Calculated properties

DFT (r2SCAN) run on ordered PbZr0.5Ti0.5O3 (Pmm2, #25), ε_biax = +0.5% in the (010) plane finished: volume = 13.9 Å³ per atom